RPBE run on interfacial diffusion of Pt along the Ti-terminated Ir(111)–TiN(111) coincidence boundary, 16:13 supercell match, relative rotation 13.9°, with the strain (0.8% and 0.8%) applied to TiN (remark: the same calculation in r2SCAN missed its lab check; an idealized interface; metastable, as the host can rebuild around the defect) finished: migration barrier of the Pt_Ir–V_Ir complex in the [-101] direction = 2.21 eV, migration barrier of the Pt_Ir–V_Ir complex in the [1-21] direction = 2.21 eV
PBEsol run on Pt diffusion along the Σ11 (113)[1-10] symmetric tilt grain boundary in fcc Ir (remark: the same calculation in r2SCAN missed its lab check) finished: migration barrier of the Pt_Ir–V_Ir complex in the [1-10] direction = 1.39 eV, migration barrier of the Pt_Ir–V_Ir complex in the [33-2] direction = 2.58 eV